Simulation summary

* Ni4Ge3P9 in P1, nonmagnetic calculation: DFT (r2SCAN) volume per atom 15.4 Å^3/atom